Simulation summary

[DFT (r2SCAN)] cubic AgMn4Se8Zn (F-43m, no. 216) (remark: without scattering by electrons or spins; metallic, and in good metals electrons carry most of the heat; the lattice part leaves out scattering by electrons, so may be too high): lattice thermal conductivity along a at 300 K by the Boltzmann equation in r2SCAN = 2.31 W/(m K), lattice thermal conductivity along b at 300 K by the Boltzmann equation in r2SCAN = 2.31 W/(m K), lattice thermal conductivity along c at 300 K by the Boltzmann equation in r2SCAN = 2.31 W/(m K), mean lattice thermal conductivity with one isotope of each element at 300 K by the Boltzmann equation in r2SCAN = 2.33 W/(m K), lattice thermal conductivity in its best direction at 300 K by the Boltzmann equation in r2SCAN = 2.31 W/(m K)